Calculated properties

UOS (P4/nmm) by OFR2 (remark: doubtful) => mean density of states in a window of roughly ±0.2 eV centred on EF 0.891 states/eV per atom, degree of spin polarisation around EF 90.89 %
hexagonal MgLaCu2 (P63/mmc), (10-10) facet, 11.9 Å film by r2SCAN meta-GGA => mean density of states in a window of roughly ±0.2 eV centred on EF 0.819 states/eV per atom
tetragonal TaRh (P4/mmm), (101) facet, 18.2 Å film by MVS => mean density of states in a window of roughly ±0.2 eV centred on EF 0.725 states/eV per atom
hexagonal Ca2Ag (P-62m), (10-10) facet, 14.1 Å film by r2SCAN meta-GGA (remark: doubtful) => mean density of states in a window of roughly ±0.2 eV centred on EF 0.781 states/eV per atom